Computed values

r²SCAN predicts that the (010) surface plane of Cu2CdSiSSe3 [Cm] (4.0 Å thick) has a conduction band minimum below the vacuum level of 3.8 eV.
r2SCAN+D3(BJ) gives substitutional Be on the Ga site in hexagonal gallium telluride (doped with 6.25% beryllium) a unit cell dimension a of 4.066 Å, a c-axis lattice parameter of 16.63 Å, a doped-site bond distance d_avg, averaged over the 4 nearest neighbours of 2.416 Å and a relative change in volume per atom of -2.341 %.
GGA-PBEsol gives Zr2AuAg [P4/mmm] (remark: without LO-TO splitting) a top zone-centre optical mode of 170 cm^-1.
GGA-PBEsol predicts that the (11-20) surface plane of IrCo2Ni [P-6m2] (3.9 Å thick) has a WF of 4.8 eV.
HISS+SOC predicts that the (110) surface plane of NaLi2Sb [Fm-3m] (21.5 Å thick) has a computed energy band gap of 1.4 eV.
GGA-PBEsol gives substitutional In on the Ge site (6-fold site) in SrGe2O5 [C2/c] (1 in every 8 substituted) a M_tot per cell of 1 μ_B and a maximum site-projected spin moment of 0.212 μ_B.
GGA-PBEsol predicts that a neutral vacant Cu site in Ti2MnPt2CuAl2 [P-4m2] (supercell size: 32 atoms) has an electronic density of states near the Fermi level (within about 0.4 eV) of 0.533 states/eV per atom.
GGA-PBEsol predicts that Zr6C4NO [C2/m] has an E_form of -1.5 eV atom⁻¹.
MACE-MPA-0 (machine-learned potential) predicts that Pb2ZnSnSe2Te2 [P-1] has a volume of 29 Å³ per atom.
HSE gives a neutral vacant Se site (site 1 of 3) in Ag2MnSbSe4 [Pmn21] (supercell size: 32 atoms) a M_tot per cell of 18.08 μ_B and a maximum site-projected spin moment of 4.429 μ_B.
PET-OMat-S (machine-learned potential) gives substitutional Ta on the Fe site in iron monosilicide [Pm-3m] (1 in every 16 substituted) a substitution energy of 2.8 eV.
PBE0 gives AgCdHgAlS4 [Ama2] (remark: doubtful: it includes the strain energy of another functional's geometry) a ΔH_mix relative to AgCd2AlS4 (Ama2) and AgHg2AlS4 (Ama2) of -3.749 meV per atom.